DFT results

With r2SCAN on HSE06 geometries, we obtain for F on O's site next to interstitial F in monoclinic ZrO2 (P21/c) (charge +1, spin 1/2, on the O site with 3 Zr at a mean 2.09 Å, about C1 symmetry, nucleus: Zr with 6 O at 2.05 to 2.29 Å and 2 F at 2.25 to 2.30 Å, 2.29 Å from the atom with the most spin) (remark: the isotropic part lacks core polarization; in a test radical the isotropic part was over 25% off the all-electron value) a ⁹¹Zr dipolar hyperfine term T (A∥ = a_iso + 2T) of 0.37 MHz.

Calculations on H_i–Al_Hf in ordered Hf0.5Zr0.5O2 (Pc, monoclinic) (polar orthorhombic phase, Hf and Zr in alternate (001) planes, charge -1, spin 1/2, about C1 symmetry, nucleus: Zr with 7 O at 2.04 to 2.31 Å, 3.55 Å from the atom with the most spin) with DD-PBE0 on HSE06 geometries (remark: hardly checked against measurements for such a metal; this charge is never the stable one; the orbital term is left out, and may be large; the isotropic part lacks core polarization) yield a ⁹¹Zr dipolar hyperfine term T (A∥ = a_iso + 2T) of 0.54 MHz.